Simulation summary

| formula | space group | case | functional | remark | result |
|---|---|---|---|---|---|
| Mo2ThO8 | P-3m1 | - | r2SCAN meta-GGA | with a line 75% as strong at 986 cm⁻¹ | position of the strongest Raman peak between 700 and 1400 cm⁻¹ 734 cm-1 |
| BiIO7S | P2_1/c | window: 700 1400 | r²SCAN+rVV10 | - | position of the strongest Raman peak between 700 and 1400 cm⁻¹ 708 cm-1; dS/dΩ of the strongest Raman line within 700–1400 cm⁻¹ 963.1 10⁻⁹ per cm and steradian; total Raman scattering efficiency in the 700–1400 cm⁻¹ range (excluding LO modes) 1841.3 10⁻⁹ per cm and steradian; peak area of the strongest Raman mode in the 700–1400 cm⁻¹ region normalized to the area of the entire spectrum 28 %; highest Γ-point phonon frequency without LO–TO splitting 1161 cm-1 |